Computed values

Crystal & Space group & System & Theory & Result \\
\hline
orthorhombic SrIn$_2$S$_4$ & Cccm & +4.5% [010]/[100] shear strain & DFT-PBE & ⟨d$_{NN}$⟩ 2.565 Å; minimum distance from S to its nearest neighbors 2.452 Å; largest S–ligand distance in the first coordination shell 2.582 Å \\
tetragonal Ga$_2$AlP$_3$ & I$\bar{4}$m2 & at the lattice parameters of Ga$_2$AlAs$_3$ & DFT-PBEsol & ⟨d$_{NN}$⟩ 2.454 Å; mean P-site bond distance (CN = 4) 2.455 Å \\
hexagonal Ba$_4$OBr$_6$ & P6$_3$mc & uniaxial strain ∥ [0001]: -2.25%, transverse dimensions constant & DFT-PBE & ⟨d$_{NN}$⟩ 2.977 Å; minimum distance from O to its nearest neighbors 2.543 Å; largest O–ligand distance in the first coordination shell 2.569 Å \\
Ga5ScN6 & Cm & on the lattice of Ga5AlN6 & DFT-PBEsol & ⟨d$_{NN}$⟩ 1.919 Å; mean Sc-site bond distance (CN = 4) 2.020 Å \\
6H-BaTiO$_3$ & - & uniaxial strain ∥ [1$\bar{1}$00]: +2%, transverse dimensions constant & DFT-PBE & ⟨d$_{NN}$⟩ 2.163 Å; minimum distance from Ti to its nearest neighbors 1.978 Å; largest Ti–ligand distance in the first coordination shell 2.034 Å \\
monoclinic W$_5$Mo$_2$C$_7$ & Cm & uniaxial strain ∥ [001]: +3.6%, transverse dimensions constant & DFT-r2SCAN & ⟨d$_{NN}$⟩ 2.196 Å; minimum distance from C to its nearest neighbors 2.192 Å; largest C–ligand distance in the first coordination shell 2.289 Å \\
rhombohedral HfZrCSe & R3m & (0001) biaxial strain, ε$_∥$ = +2.4%, ε$_⊥$ = 0 & DFT-PBEsol & ⟨d$_{NN}$⟩ 2.447 Å; minimum distance from Se to its nearest neighbors 2.805 Å; largest Se–ligand distance in the first coordination shell 2.843 Å \\
Sc2Sb2S3Te2Se & - & sheet & DFT-PBEsol & ⟨d$_{NN}$⟩ 2.631 Å; distance between the outermost atomic planes 7.173 Å; unit cell dimension a 3.737 Å; unit-cell parameter b 14.02 Å; mean Sc-site bond distance (CN = 5) 2.635 Å \\
monoclinic MgMnCo$_2$Ag$_2$ & P2$_1$/m & uniaxial strain ∥ [001]: -2.25%, transverse dimensions constant & DFT-PBEsol & ⟨d$_{NN}$⟩ 2.451 Å; minimum distance from Mg to its nearest neighbors 2.526 Å; largest Mg–ligand distance in the first coordination shell 2.737 Å \\
SnScSbTe$_4$ & - & isolated sheet & DFT-PBE & ⟨d$_{NN}$⟩ 3.017 Å; distance between the outermost atomic planes 10.88 Å; unit cell dimension a 4.320 Å; mean Sc-site bond distance (CN = 6) 2.990 Å \\
hexagonal AgMnO$_2$ & P6$_3$/mmc & at the lattice parameters of AgCoO$_2$ & DFT-PBE & ⟨d$_{NN}$⟩ 1.984 Å; mean Mn-site bond distance (CN = 6) 1.943 Å \\
Sb2GaPAs2 & Imm2 & on the lattice of In2GaPAs2 & DFT-PBEsol & ⟨d$_{NN}$⟩ 2.481 Å; mean Sb-site bond distance (CN = 4) 2.657 Å \\